Simulation summary

When Cl at an asymmetric GB (misorientation angle 70°, planes (10 $\bar{6}$ $\bar{4}$ 1)/(8 $\bar{6}$ $\bar{2}$ $\bar{9}$)) in Ru (hcp) (lowest-lying configuration found, 3.97 solute atoms nm⁻²) is calculated with RPBE (remark: not checked against measurements; the solute changed the boundary's structure), the per-solute average segregation energy vs. the ground-state site in bulk Ru, negative if bound is -3.46 eV.